DFT results

We ran PBEsol ΔSCF on r2SCAN geometries on S incorporated on the O sublattice (SO) in bixbyite In₂O₃ (space group Ia-3, cubic) (charge 0, atom: O with 4 In at 2.11 to 2.25 Å, 4.3 Å from the defect) (remark: such values missed their lab check) and found that its O 1s binding energy shift with respect to the pristine bulk is 0.24 eV.

We ran RPBE ΔSCF on r2SCAN+rVV10 geometries on an O atom (bonded to C, and to 3 Ru of the surface) of intact adsorbed acetone on bare Ru(0001) (coverage 0.99 per nm²) (remark: not checked against measurements) and found that its core-level O 1s binding-energy shift (relative to O bonded to C in gaseous acetone, after adding the adsorbate-free surface's work function) is -1.31 eV.

When Re on Sn's site in rutile SnO2 (space group P42/mnm) (charge +3, atom: O with 1 Re at 1.88 Å and 2 Sn at 2.23 Å, 1.9 Å from the defect) is calculated with r2SCAN ΔSCF (remark: such values missed their lab check; less sure, as charge may have moved towards the hole), the O 1s binding energy shift with respect to the pristine bulk is 1.63 eV and the final-state term of the O 1s CLS (referenced to the defect-free bulk) is -0.77 eV.

When an O atom (bonded to 2 Si at 1.60 to 1.72 Å with an angle of 129°; 2.3 Å from the defect's centre; 1.0 Å into the amorphous SiO2 from the interface) at interstitial H (charge -1; 0.5 Å into the amorphous SiO2 from the interface) in a stack of Si(111)–SiO₂ interface is calculated with HSE06 ΔSCF (remark: atoms' shifts narrowly missed their lab check; one small model of the interface), the E_B(O 1s, with defect) − E_B(O 1s, same atom without defect) is -1.22 eV.

When an O atom (bonded to H and C, and to Al of the surface) of intact adsorbed iPrOH on amorphous Al₂O₃ surface at a coverage of 7.2 OH per nm² (adsorbate coverage of 0.90 per nm²) is calculated with PBEsol ΔSCF on r2SCAN+rVV10 geometries (remark: not checked against measurements; one small patch, and a learned potential made the glass; the surface is metastable, as it has a lower form), the core-level O 1s binding-energy shift (relative to O bonded to H and C in gaseous iPrOH) is 0.86 eV.

When an O atom (bonded to C, and to In of the surface) of intact adsorbed acetic acid on bare InP(110) (coverage 0.68 per nm²) is calculated with PBEsol ΔSCF on r2SCAN+rVV10 geometries (remark: not checked against measurements; less sure, as electrons probably drifted into a level that the hole pulls down), the O 1s binding energy shift relative to O bonded to C in gas-phase AcOH is -0.70 eV.

We ran r2SCAN ΔSCF on a Mg–Sn defect pair (MgZn–SnGa) in monoclinic ZnGaInO₄ (space group P2/m, monoclinic) (Ga and Zn ordered in rows, charge +1, atom: O with 1 Ga at 1.91 Å, 1 Mg at 1.99 Å, 1 Sn at 1.99 Å and 1 Zn at 2.41 Å, 2.0 Å from the defect) (remark: such values missed their lab check) and found that its O 1s core-level shift relative to the same site in the perfect crystal is 0.70 eV, its O 1s core-level shift with respect to the site-averaged pristine bulk value is 0.96 eV, its initial-state component of the oxygen 1s XPS chemical shift, referenced to the same crystallographic site in the defect-free host is 0.60 eV and its final-state relaxation contribution to the O 1s BE shift from the perfect-lattice value at the same site is 0.10 eV.

When an O atom (in MoO2; bonded to Mo, and to Zn of the surface; one of 2 alike) of the adsorbed product of the step MoO2Cl* → MoO2* + Cl* (earlier: MoO2Cl2 dissociates at its bond to Cl) on pristine wurtzite ZnO(10-10) (adsorbate coverage of 0.75 per nm²) is calculated with PBEsol ΔSCF on r2SCAN+rVV10 geometries (remark: not checked against measurements; the product may have lower forms), the O 1s binding energy shift relative to O bonded to Mo in gas-phase MoO₂Cl₂ is -3.15 eV.

When an O atom (of a hydroxyl; neighbours In at 2.18 Å (which has 6 O), In at 2.22 Å (6 O), In at 2.38 Å (7 O); H at 0.980 Å; 0.98 Å from the defect) at interstitial H (charge +1; as a hydroxyl; nearest metals In at 2.6 Å, In at 2.7 Å, In at 2.7 Å, In at 3.0 Å and Ga at 3.0 Å) in amorphous In-Ga mixed oxide with a molar In-to-Ga ratio of 1:1 is calculated with LAK ΔSCF on r2SCAN geometries (remark: a learned potential made the glass; includes a lasting rearrangement of the glass; without the cell's charged background, about 0.2 eV higher per unit of positive charge), the O 1s core-level binding energy shift relative to the O average in the defect-free film is 1.85 eV.

We ran RPBE ΔSCF on r2SCAN+rVV10 geometries on an O atom (in CO; bonded to C) of reacted Mo(CO)6 (split into C5MoO5 (on W) and CO (on W)) on pristine tungsten (110) substrate (adsorbate coverage of 0.88 per nm²) (remark: not checked against measurements; other products may be lower) and found that its core-level shift (CLS) of O 1s, after addition of the surface's pre-adsorption work function, with respect to O bound to C in the free hexacarbonylmolybdenum(0) molecule is -3.93 eV.

When an O atom (of a hydroxyl; neighbours Ga at 2.08 Å (which has 6 O), Ga at 2.09 Å (6 O), In at 2.26 Å (4 O); H at 0.969 Å; 0.97 Å from the defect) at interstitial H (charge -1; as a hydroxyl; nearest metals Ga at 2.3 Å, Ga at 2.5 Å, In at 2.7 Å, Ga at 2.9 Å and In at 3.1 Å) in amorphous In-Ga oxide (In:Ga = 1:2) is calculated with r2SCAN ΔSCF (remark: a learned potential made the glass; metals trap two of the electrons, and in HSE06 such forms are almost never as stable as charge +1; without the cell's charged background, about 0.2 eV higher per unit of positive charge), the O 1s core-level binding energy shift relative to the O average in the defect-free film is 1.68 eV.

We ran PBEsol ΔSCF on HSE06+D3(BJ) geometries on an O atom (bonded to 3 Hf at 2.06 to 2.14 Å; 6.4 Å into the amorphous HfO2 from the interface) in a stack of amorphous HfO2 on monolayer WSe2 (remark: atoms' shifts narrowly missed their lab check; one small model of the interface) and found that its ΔE_B(O 1s) referenced to the average line position inside the a-HfO₂ layer is 0.31 eV, its initial-state O 1s CLS (vs. a-HfO₂ interior average) is 0.30 eV and its total minus initial-state O 1s core-level shift (both relative to the mean line inside the amorphous HfO₂) is 0.01 eV.

When an O atom (bonded to 1 H at 0.97 Å, 2 In at 2.13 to 2.18 Å and 1 Hf at 2.49 Å; bonded to the added H; 0.7 Å into the amorphous In2O3 from the interface) at an O vacancy with added 2 H (charge +4; 2.1 Å into the amorphous In2O3 from the interface) in a stack of amorphous HfO₂ film on amorphous In₂O₃ is calculated with PBEsol ΔSCF on HSE06 geometries (remark: atoms' shifts narrowly missed their lab check; one small model of the interface; the passivant doesn't stay bonded at the defect), the E_B(O 1s, with defect) − E_B(O 1s, same atom without defect) is 2.66 eV, the ΔE_B^initial(O 1s) vs. the same atom without the defect is 1.99 eV and the final-state relaxation contribution to the O 1s BE shift vs. the same atom with no defect is 0.67 eV.

When an O atom (in a molecule with no bond to the surface; bonded to H and C; accepting an H bond from O, donating an H bond to O) of intact adsorbed iPrOH on amorphous SiO₂ surface at a coverage of 4.1 OH per nm² (adsorbate coverage of 0.69 per nm²) is calculated with HSE06 ΔSCF on r2SCAN+rVV10 geometries (remark: not checked against measurements; one small patch, and a learned potential made the glass; the surface is metastable, as it has a lower form), the core-level O 1s binding-energy shift (relative to O bonded to H and C in gaseous iPrOH) is -0.21 eV.

We ran r2SCAN ΔSCF on HSE06 geometries on the mean line of the regular O atoms inside the amorphous SiO2 in a stack of β-Ga₂O₃(-201) capped with amorphous SiO₂ (remark: one small model of the interface; includes this model's interface dipole) and found that its O 1s core-level shift (CLS) referenced to the mean binding energy within the β-phase Ga₂O₃ is 1.46 eV.

We ran PBEsol ΔSCF on r2SCAN geometries on Mg incorporated on the Ti sublattice (MgTi) in rutile (TiO₂) (charge -2, atom: O with 2 Ti at 1.87 to 1.88 Å and 1 Mg at 2.04 Å, 2.0 Å from the defect) (remark: such values missed their lab check) and found that its O 1s binding energy shift with respect to the pristine bulk is -0.17 eV.

We ran r2SCAN ΔSCF on an O atom (of a hydroxyl; neighbours Zn at 1.96 Å (which has 4 O), In at 2.22 Å (6 O); H at 0.968 Å; 0.97 Å from the defect) at interstitial H (charge -1; as a hydroxyl; nearest metals Zn at 2.4 Å, Ga at 2.9 Å, In at 2.9 Å, In at 2.9 Å and In at 3.0 Å) in a-InGaZnO (In:Ga:Zn = 2:1:1) (remark: a learned potential made the glass; it may ionize in a larger cell; metals trap two of the electrons, and in HSE06 such forms are almost never as stable as charge +1; without the cell's charged background, about 0.2 eV higher per unit of positive charge) and found that its O 1s core-level binding energy shift relative to the O average in the defect-free film is 0.28 eV.

We ran HSE06 ΔSCF on r2SCAN+rVV10 geometries on an O atom (in Cl2HMoO2; bonded to Mo) of reacted MoO2Cl2 (turned into Cl2HMoO2 (with H from the slab, on Si)) on H-terminated Si(110) (one H per top-layer Si atom) (adsorbate coverage of 0.80 per nm²) (remark: not checked against measurements; other products may be lower; less sure, as electrons probably drifted into a level that the hole pulls down) and found that its O 1s binding energy shift relative to O bonded to Mo in gas-phase MoO₂Cl₂ is -2.45 eV.

We ran HSE06 ΔSCF on r2SCAN geometries on a B–O defect pair (BC–OC) in 4H-SiC (4H polytype, charge -1, on the C site with 4 Si at 1.89 Å, atom: O with 2 Si at 1.67 Å, part of the defect) (remark: such values missed their lab check) and found that its O 1s BE shift referenced to the oxygen-on-carbon defect with charge +2 is -3.26 eV.

When an O atom (of a hydroxyl; neighbours Ga at 1.90 Å (which has 3 O), Zn at 1.96 Å (4 O); H at 1.008 Å; 1.01 Å from the defect) at interstitial H (charge -1; as a hydroxyl; nearest metals Ga at 2.2 Å, Ga at 2.4 Å, Zn at 2.4 Å, Zn at 2.6 Å and Zn at 2.7 Å) in amorphous Ga-Zn mixed oxide with a molar Ga-to-Zn ratio of 1:1 is calculated with HSE06 ΔSCF on r2SCAN geometries (remark: a learned potential made the glass; metals trap two of the electrons, and in HSE06 such forms are almost never as stable as charge +1; includes a lasting rearrangement of the glass; without the cell's charged background, about 0.2 eV higher per unit of positive charge), the O 1s core-level binding energy shift relative to the O average in the defect-free film is 0.38 eV.

When Pt incorporated on the Zr sublattice (PtZr) in monoclinic ZrO₂ (charge 0, atom: O with 3 Zr at 2.07 to 2.13 Å, 2.9 Å from the defect) is calculated with PBEsol ΔSCF on r2SCAN geometries (remark: such values missed their lab check), the O 1s core-level shift relative to the same site in the perfect crystal is -0.64 eV and the O 1s core-level shift with respect to the site-averaged pristine bulk value is -0.41 eV.

When an O atom (bonded to 1 Si at 1.53 Å; 0.0 Å from the defect's centre; 3.4 Å into the amorphous SiO2 from the interface at the Si face (0001) of 4H-SiC) at an O dangling bond (backed by one Si) (charge -1; 3.4 Å into the amorphous SiO2 from the interface at the Si face (0001) of 4H-SiC) in a stack of SiO₂ on 4H-SiC(0001) and (000-1) is calculated with r2SCAN ΔSCF on HSE06 geometries (remark: atoms' shifts narrowly missed their lab check; one small model of the interface), the E_B(O 1s, with defect) − E_B(O 1s, same atom without defect) is -4.77 eV.

When an O atom (bonded to 2 Si at 1.66 Å and 1 La at 2.98 Å; 2.8 Å into the amorphous SiO2 from the Si/SiO2 interface at the channel's upper face) in a stack of La-doped HfO₂/SiO₂/Si(001) is calculated with HSE06 ΔSCF (remark: atoms' shifts narrowly missed their lab check; one small model of the interface), the O 1s core-electron binding-energy shift ΔE_b against the interior average of the amorphous SiO₂ on the top face of the channel is 0.44 eV.

We ran r2SCAN ΔSCF on r2SCAN+rVV10 geometries on an O atom (bonded to O, and to Rh of the surface) of intact adsorbed O2 on pristine rhodium (111) substrate (adsorbate coverage of 1.01 per nm²) (remark: not checked against measurements) and found that its oxygen 1s core-electron binding energy shift (ΔCEBE) from O bonded to 2 H in gaseous H₂O, after addition of the work function of the surface without adsorbate is -4.34 eV, its O 1s binding-energy shift excluding final-state relaxation, with the pre-adsorption surface work function added (reference: O bonded to 2 H in gas-phase H₂O) is 2.07 eV and its screening contribution to the O 1s binding energy shift with respect to O bound to 2 H in gaseous H₂O, with the work function of the adsorbate-free surface added is -6.41 eV.

When an O atom (bonded to C, and to Al and Ru of the surface) of intact adsorbed acetic acid on RuAl(110) (clean surface) (adsorbate coverage of 1.00 per nm²) is calculated with PBEsol ΔSCF on r2SCAN+rVV10 geometries (remark: not checked against measurements), the O 1s core-level shift (CLS) from O bound to C in gas-phase AcOH after conversion to the vacuum scale by adding the adsorbate-free surface's work function is -1.81 eV.

When an O atom (of a hydroxyl; neighbours In at 2.18 Å (which has 5 O), In at 2.30 Å (6 O), In at 2.63 Å (6 O); H at 0.978 Å; 0.98 Å from the defect) at interstitial H (charge +1; as a hydroxyl; nearest metals Zn at 2.7 Å, In at 2.7 Å, In at 2.9 Å, Zn at 3.0 Å and In at 3.2 Å) in amorphous In-Zn mixed oxide with a molar In-to-Zn ratio of 2:1 is calculated with HSE06 ΔSCF on r2SCAN geometries (remark: a learned potential made the glass; without the cell's charged background, about 0.2 eV higher per unit of positive charge), the O 1s core-level binding energy shift relative to the O average in the defect-free film is 1.41 eV.

We ran r2SCAN ΔSCF on an O atom (of a hydroxyl; neighbours Zn at 2.04 Å (which has 4 O), In at 2.19 Å (6 O), In at 2.33 Å (5 O); H at 0.986 Å; 0.99 Å from the defect) at interstitial H (charge -1; as a hydroxyl; nearest metals Zn at 2.5 Å, In at 2.7 Å, Ga at 2.8 Å, In at 2.8 Å and In at 3.0 Å) in a-InGaZnO (In:Ga:Zn = 1:3:2) (remark: a learned potential made the glass; metals trap two of the electrons, and in HSE06 such forms are almost never as stable as charge +1; includes a lasting rearrangement of the glass; without the cell's charged background, about 0.2 eV higher per unit of positive charge) and found that its O 1s core-level binding energy shift relative to the O average in the defect-free film is 1.18 eV.

We ran HSE06 ΔSCF on an O atom (bonded to 1 H at 0.97 Å, 1 Zn at 2.21 Å and 2 In at 2.25 to 2.27 Å; bonded to the added H; 1.8 Å into the amorphous InGaZnO4 from the interface) at an O vacancy with added H (charge +2; spin moment 1 μB; 1.4 Å into the amorphous InGaZnO4 from the interface) in a stack of amorphous SiO₂ film on amorphous InGaZnO₄ (remark: atoms' shifts narrowly missed their lab check; one small model of the interface; the mean of any spin-split line; includes a wider rearrangement of the stack; atoms move off their sites; the passivant doesn't stay bonded at the defect) and found that its core-level shift (CLS) of O 1s from its mean binding energy inside the pristine (defect-free) amorphous InGaZnO₄ is 2.27 eV.

We ran r2SCAN ΔSCF on an O atom (neighbours Zn at 1.91 Å (which has 4 O), In at 2.14 Å (6 O), In at 2.18 Å (5 O), In at 2.25 Å (6 O)) in a-InGaZnO (In:Ga:Zn = 2:2:1) (non-defective cell, melt-quench realization 1) (remark: not checked against measurements; a learned potential made the glass) and found that its O 1s core-level binding energy shift relative to the O average in the defect-free film is -0.49 eV.

When an O atom (of a hydroxyl; neighbours Zn at 2.10 Å (which has 4 O), In at 2.28 Å (5 O), In at 2.36 Å (6 O); H at 0.998 Å; 1.0 Å from the defect) at interstitial H (charge +1; as a hydroxyl; nearest metals Zn at 2.5 Å, In at 2.6 Å, In at 2.7 Å, In at 3.1 Å and Ga at 3.2 Å) in a-InGaZnO (In:Ga:Zn = 5:1:6) is calculated with HSE06 ΔSCF on r2SCAN geometries (remark: a learned potential made the glass; without the cell's charged background, about 0.2 eV higher per unit of positive charge), the O 1s core-level binding energy shift relative to the O average in the defect-free film is 1.20 eV.

We ran PBEsol ΔSCF on r2SCAN+rVV10 geometries on an O atom (bonded to C) of intact adsorbed CO on (2×2)-O_fcc/Ir(111) at θ_O = 0.25 (adsorbate coverage of 0.98 per nm²) (remark: not checked against measurements) and found that its O 1s core-level shift (CLS) from O bound to C in gas-phase CO after conversion to the vacuum scale by adding the adsorbate-free surface's work function is -4.86 eV.

We ran LAK ΔSCF on r2SCAN geometries on an O atom (neighbours Ga at 1.90 Å (which has 4 O), Ga at 1.91 Å (4 O), Ga at 1.96 Å (5 O); 2.48 Å from the defect) at an O vacancy (charge +2; the missing O was bonded to 3 Ga; nearest metals Ga at 2.3 Å, Ga at 2.4 Å, Ga at 2.7 Å, Ga at 3.0 Å and Ga at 3.3 Å) in glassy Ga₂O₃ (remark: not checked against measurements; a learned potential made the glass; without the cell's charged background, about 0.2 eV higher per unit of positive charge) and found that its O 1s core-level binding energy shift relative to the O average in the defect-free film is 0.54 eV.